Simulation summary

Ba3Cu2Al2F16 (P21, #4) was studied in r2SCAN and HSE06, where its ε(0) equals 9.0.
ordered Hf0.25Zr0.75Se2 (R-3m, #166) was studied in r2SCAN and r2SCAN+rVV10, where its ε(0) equals 37.9.
Within r2SCAN and r2SCAN+rVV10, BiIn2GaS6 (P21/m) is found to have an ε(0) of 18.7.
Within r2SCAN+U and HSE06, Ag2Ni3F8 (C2/m, #12) is found to have an ε(0) of 5.3.
Within r2SCAN meta-GGA, hexagonal perovskite RbMgH3 (P63/mmc) is found to have an ε(0) of 7.9.
In the lab, CdS (P63mc) shows a static permittivity of 9.5 (298 K). Within r2SCAN and r2SCAN+rVV10, CdS (R3m) is found to have an ε(0) of 8.8.
Within r2SCAN meta-GGA, Ca5Te3O14 (Cmce) is found to have an ε(0) of 19.4.
Within r2SCAN meta-GGA, CuGe2P3 (Cc, #9) is found to have an ε(0) of 17.2.
Within r2SCAN and HSE06, Sr2Cu(SeO3)2Cl2 (P21/c, #14) is found to have an ε(0) of 11.5.
Within r2SCAN meta-GGA, Ba2LaBiO6 (C2/m, #12) is found to have an ε(0) of 23.7.
Within r2SCAN+U and HSE06, FeCr(PO4)2 (P21/m) is found to have an ε(0) of 8.4.
Within r2SCAN meta-GGA, Cs2KRhF6 (Fm-3m) is found to have an ε(0) of 6.2.
Nd2MoO6 (I41/acd, #142) was studied in r2SCAN meta-GGA, where its ε(0) equals 13.9.
Within r2SCAN+U and HSE06, CoZrF6 (R-3m, #166) (remark: has imaginary modes) is found to have an ε(0) of 5.5.
Within r2SCAN+rVV10 and HSE06, Mg4MnSe5 (Cm, #8) is found to have an ε(0) of 6.8.
Sr3Ga2S6 (C2/c, #15) was studied in r2SCAN meta-GGA, where its ε(0) equals 12.0.
Within r2SCAN+U and HSE06, AgCoF3 (P-1, #2) is found to have an ε(0) of 6.7.
Within r2SCAN+U and HSE06, Fe2Pd(P2O7)2 (P21/c, #14) is found to have an ε(0) of 7.4.
YAg3S3 (R-3, #148) was studied in r2SCAN meta-GGA, where its ε(0) equals 24.1.
Within r2SCAN meta-GGA, Sr2NF (R-3m, #166) is found to have an ε(0) of 20.4.
Within r2SCAN meta-GGA, LaAgOS (P4/nmm, #129) is found to have an ε(0) of 26.4.
Within r2SCAN meta-GGA, BaSr2O3 (P-3m1) is found to have an ε(0) of 24.4.
α-BiBr (C2/m, #12) was studied in r2SCAN and r2SCAN+rVV10, where its ε(0) equals 19.1.
Within r2SCAN and r2SCAN+rVV10, GeAsSe (Pnna, #52) is found to have an ε(0) of 10.8.